Simulation summary

crystal  system  theory  remark  result
a-InGaO (In:Ga = 2:1)  O atom (bonded to 3 In and 1 Ga; to 2 In and 1 Ga without the defect; 3.21 Å from the defect) at an O vacancy (charge 0; the missing O was bonded to 2 In and 1 Ga; nearest metals Ga at 1.7 Å, In at 1.9 Å, In at 2.4 Å, In at 3.0 Å and Ga at 3.1 Å)  LAK on r2SCAN geometries  such values missed their lab check; a learned potential made the glass  NQCC C_Q for ¹⁷O 2.99 MHz
amorphous In-Ga-Zn oxide (In:Ga:Zn = 1:2:1)  O atom (bonded to 2 In and 1 Ga; 3.00 Å from the defect) at an O vacancy (charge +2; the missing O was bonded to 2 In and 1 Ga; nearest metals Ga at 2.4 Å, In at 2.4 Å, In at 2.4 Å, Zn at 3.0 Å and In at 3.6 Å)  HSE06 on r2SCAN geometries  such values missed their lab check; a learned potential made the glass  NQCC C_Q for ¹⁷O 6.67 MHz
amorphous In-Ga-Zn-O (In:Ga:Zn = 3:2:1)  O atom (bonded to 4 In; 2.55 Å from the defect) at interstitial H (charge -1; as a hydroxyl; nearest metals Ga at 2.5 Å, In at 2.7 Å, In at 2.9 Å, In at 2.9 Å and In at 3.0 Å)  LAK on r2SCAN geometries  such values missed their lab check; a learned potential made the glass; it may ionize in a larger cell; metals trap two of the electrons, and in HSE06 such forms are almost never as stable as charge +1; includes a lasting rearrangement of the glass  NQCC C_Q for ¹⁷O -2.89 MHz
amorphous Ga-Zn oxide (Ga:Zn = 5:1)  O atom (bonded to 2 Ga and 1 Zn; 2.53 Å from the defect) at an O vacancy holding two H (charge 0; as two H on metals; the missing O was bonded to 3 Ga; nearest metals Ga at 1.8 Å, Ga at 2.1 Å, Ga at 2.2 Å, Ga at 3.1 Å and Zn at 3.4 Å)  LAK on r2SCAN geometries  such values missed their lab check; a learned potential made the glass  NQCC C_Q for ¹⁷O 4.95 MHz
amorphous In-Ga oxide (In:Ga = 1:2)  O atom (bonded to 3 Ga; 3.12 Å from the defect) at interstitial H (charge -1; as H on metal; nearest metals Ga at 1.6 Å, Ga at 2.2 Å, Ga at 2.6 Å, In at 2.8 Å and Ga at 3.1 Å)  LAK on r2SCAN geometries  such values missed their lab check; a learned potential made the glass; usually not the lowest form at this charge  NQCC C_Q for ¹⁷O 5.04 MHz
amorphous In-Ga-Zn-O (In:Ga:Zn = 3:1:1)  O atom (bonded to 2 In and 1 Zn at 1.89 to 2.13 Å), undefected host, quenched structure no. 6  r2SCAN  such values missed their lab check; a learned potential made the glass  NQCC C_Q for ¹⁷O 4.85 MHz; quadrupolar asymmetry 0.42
amorphous In-Ga-Zn-O (In:Ga:Zn = 10:1:1)  O atom (bonded to 4 In; 2.92 Å from the defect) at an O vacancy (charge +2; the missing O was bonded to 4 In; nearest metals In at 2.2 Å, In at 2.4 Å, In at 2.7 Å, In at 2.8 Å and In at 3.5 Å)  LAK on r2SCAN geometries  such values missed their lab check; a learned potential made the glass; the sign means little, as η is near 1  NQCC C_Q for ¹⁷O -2.17 MHz
amorphous In-Ga oxide (In:Ga = 1:5)  O atom (bonded to 3 Ga; 2.93 Å from the defect) at an O vacancy holding one H (charge -1; as H on metal; the missing O was bonded to 3 Ga; nearest metals Ga at 2.0 Å, Ga at 2.2 Å, Ga at 2.2 Å, Ga at 3.4 Å and In at 3.5 Å)  HSE06 on r2SCAN geometries  such values missed their lab check; a learned potential made the glass; it may ionize in a larger cell; metals trap two of the electrons, and in HSE06 such forms are almost never as stable as charge +1  NQCC C_Q for ¹⁷O 6.58 MHz
amorphous In-Zn oxide (In:Zn = 1:2)  O atom (bonded to 2 In and 2 Zn; 3.46 Å from the defect) at an O vacancy (charge +2; the missing O was bonded to 2 In and 2 Zn; nearest metals Zn at 1.7 Å, In at 2.2 Å, In at 2.3 Å, Zn at 2.9 Å and Zn at 3.2 Å)  r2SCAN  such values missed their lab check; a learned potential made the glass  NQCC C_Q for ¹⁷O -2.78 MHz; quadrupolar asymmetry 0.21
amorphous In-Ga-Zn-O (In:Ga:Zn = 1:1:4)  O atom (neighbours Ga at 1.93 Å (which has 5 O), Zn at 2.02 Å (5 O), Ga at 2.05 Å (5 O), In at 2.20 Å (5 O); 2.44 Å from the defect) at interstitial H (charge -1; as H on metal; nearest metals Zn at 1.8 Å, Ga at 1.8 Å, Zn at 2.2 Å, Zn at 2.5 Å and Zn at 2.7 Å)  HSE06 on r2SCAN geometries  such values missed their lab check; a learned potential made the glass; usually not the lowest form at this charge  NQCC C_Q for ¹⁷O 3.04 MHz; quadrupolar asymmetry 0.34
amorphous In-Ga-Zn-O (In:Ga:Zn = 4:1:1)  O atom (bonded to 1 In, 1 Ga and 1 Zn at 1.88 to 2.12 Å), undefected host, quenched structure no. 7  r2SCAN  such values missed their lab check; a learned potential made the glass  NQCC C_Q for ¹⁷O 3.37 MHz; quadrupolar asymmetry 0.25
a-InGaO (In:Ga = 1:1)  O atom (bonded to 3 In and 1 Ga; 3.95 Å from the defect) at an O vacancy holding one H (charge +1; as H on metal; the missing O was bonded to 2 In and 2 Ga; nearest metals Ga at 2.1 Å, In at 2.2 Å, Ga at 2.4 Å, In at 2.9 Å and In at 3.4 Å)  HSE06 on r2SCAN geometries  such values missed their lab check; a learned potential made the glass; the structure isn't a minimum in HSE06  NQCC C_Q for ¹⁷O -2.29 MHz
In2O3 with an amorphous structure  O atom (bonded to 3 In at 2.07 to 2.22 Å), undefected host, quenched structure no. 7  HSE06 on r2SCAN geometries  such values missed their lab check; a learned potential made the glass  NQCC C_Q for ¹⁷O 5.79 MHz
a-GaZnO (Ga:Zn = 1:5)  O atom (bonded to 4 Zn at 1.98 to 2.04 Å), undefected host, quenched structure no. 4  HSE06 on r2SCAN geometries  such values missed their lab check; a learned potential made the glass  NQCC C_Q for ¹⁷O -1.54 MHz
amorphous InGaZnO4 (cooled at 3 K/ps)  O atom (bonded to 1 In, 1 Ga and 1 Zn; 3.17 Å from the defect) at an O vacancy holding two H (charge 0; as two H on metals; the missing O was bonded to 2 In and 2 Zn; nearest metals In at 2.0 Å, Zn at 2.0 Å, Zn at 2.2 Å, In at 2.7 Å and Ga at 3.3 Å)  r2SCAN  such values missed their lab check; a learned potential made the glass  NQCC C_Q for ¹⁷O 5.20 MHz; quadrupolar asymmetry 0.49
a-GaZnO (Ga:Zn = 2:1)  O atom (bonded to 1 Ga and 2 Zn; 3.36 Å from the defect) at interstitial H (charge -1; as H on metal; nearest metals Ga at 1.6 Å, Ga at 2.7 Å, Zn at 2.8 Å, Zn at 3.0 Å and Ga at 3.0 Å)  r2SCAN  such values missed their lab check; a learned potential made the glass; usually not the lowest form at this charge; includes a lasting rearrangement of the glass  NQCC C_Q for ¹⁷O 5.18 MHz; quadrupolar asymmetry 0.70
amorphous In-Ga-Zn-O (In:Ga:Zn = 2:1:1)  O atom (bonded to 3 In and 1 Ga; 2.89 Å from the defect) at interstitial H (charge -1; as a hydroxyl; nearest metals Ga at 2.2 Å, Zn at 2.3 Å, In at 2.4 Å, In at 3.0 Å and In at 3.0 Å)  LAK on r2SCAN geometries  such values missed their lab check; a learned potential made the glass; it may ionize in a larger cell; metals trap two of the electrons, and in HSE06 such forms are almost never as stable as charge +1  NQCC C_Q for ¹⁷O -1.91 MHz
a-InZnO (In:Zn = 5:1)  O atom (bonded to 4 In; 2.92 Å from the defect) at an O vacancy (charge +2; the missing O was bonded to 3 In; nearest metals In at 1.9 Å, In at 2.1 Å, In at 3.0 Å, In at 3.6 Å and In at 3.7 Å)  HSE06 on r2SCAN geometries  such values missed their lab check; a learned potential made the glass; includes a lasting rearrangement of the glass  NQCC C_Q for ¹⁷O 2.00 MHz
a-InZnO (In:Zn = 2:1)  O atom (bonded to 2 In and 2 Zn; to 2 In and 3 Zn without the defect; 3.76 Å from the defect) at interstitial H (charge -1; as H on metal; nearest metals In at 1.8 Å, In at 2.0 Å, Zn at 2.9 Å, Zn at 3.1 Å and In at 3.4 Å)  HSE06 on r2SCAN geometries  such values missed their lab check; a learned potential made the glass; usually not the lowest form at this charge  NQCC C_Q for ¹⁷O 1.62 MHz
amorphous In-Ga-Zn oxide (In:Ga:Zn = 2:3:1)  O atom (bonded to 2 In and 1 Ga at 1.86 to 2.22 Å), defect-free, quenched sample 4  r2SCAN  such values missed their lab check; a learned potential made the glass  NQCC C_Q for ¹⁷O 3.37 MHz; quadrupolar asymmetry 0.36
amorphous In-Ga-Zn-O (In:Ga:Zn = 1:1:2)  O atom (bonded to 2 In, 1 Ga and 1 Zn; 3.97 Å from the defect) at interstitial H (charge +1; as a hydroxyl; nearest metals Zn at 2.3 Å, Zn at 2.4 Å, Ga at 2.8 Å, Zn at 3.1 Å and Ga at 3.2 Å)  HSE06 on r2SCAN geometries  such values missed their lab check; a learned potential made the glass  NQCC C_Q for ¹⁷O -2.01 MHz
a-GaZnO (Ga:Zn = 1:2)  O atom (bonded to 1 Ga and 2 Zn; 3.62 Å from the defect) at an O vacancy (charge +2; the missing O was bonded to 1 Ga and 2 Zn; nearest metals Zn at 2.1 Å, Zn at 2.1 Å, Ga at 2.5 Å, Zn at 2.9 Å and Zn at 3.3 Å)  LAK on r2SCAN geometries  such values missed their lab check; a learned potential made the glass; includes a lasting rearrangement of the glass  NQCC C_Q for ¹⁷O 4.41 MHz
a-InZnO (In:Zn = 1:3)  O atom (bonded to 4 Zn; to 1 In and 3 Zn without the defect; 3.93 Å from the defect) at an O vacancy holding one H (charge -1; as H on metal; the missing O was bonded to 2 In and 2 Zn; nearest metals Zn at 2.1 Å, In at 2.2 Å, In at 2.3 Å, Zn at 2.8 Å and Zn at 3.0 Å)  r2SCAN  such values missed their lab check; a learned potential made the glass; it may ionize in a larger cell; metals trap two of the electrons, and in HSE06 such forms are almost never as stable as charge +1  NQCC C_Q for ¹⁷O -2.47 MHz; quadrupolar asymmetry 0.68
amorphous In-Ga-Zn-O (In:Ga:Zn = 2:1:3)  O atom (bonded to 1 In and 2 Ga; 3.38 Å from the defect) at an O vacancy holding one H (charge +1; as H on metal; the missing O was bonded to 3 In; nearest metals In at 2.1 Å, In at 2.2 Å, In at 2.6 Å, Ga at 2.7 Å and Ga at 3.2 Å)  r2SCAN  such values missed their lab check; a learned potential made the glass  NQCC C_Q for ¹⁷O 4.10 MHz; quadrupolar asymmetry 0.25
a-GaZnO (Ga:Zn = 1:1)  O atom (bonded to 2 Ga and 1 Zn; 3.82 Å from the defect) at interstitial H (charge +1; as a hydroxyl; nearest metals Zn at 2.3 Å, Zn at 2.4 Å, Zn at 2.4 Å, Zn at 2.6 Å and Ga at 3.6 Å)  LAK on r2SCAN geometries  such values missed their lab check; a learned potential made the glass  NQCC C_Q for ¹⁷O 4.75 MHz
amorphous In-Ga-Zn-O (In:Ga:Zn = 5:1:6)  O atom (bonded to 3 In and 1 Zn; 2.82 Å from the defect) at an O vacancy holding two H (charge 0; as two H on metals; the missing O was bonded to 4 Zn; nearest metals Zn at 1.9 Å, Zn at 1.9 Å, Zn at 1.9 Å, Zn at 2.2 Å and Ga at 3.5 Å)  LAK on r2SCAN geometries  such values missed their lab check; a learned potential made the glass  NQCC C_Q for ¹⁷O -1.63 MHz